According to DFT-LDA, a 2D form of MoWSeTe3 has a mixing enthalpy ΔH_mix with respect to W2SeTe3 and Mo2SeTe3 in the same 2D structure of 3.727 meV atom⁻¹.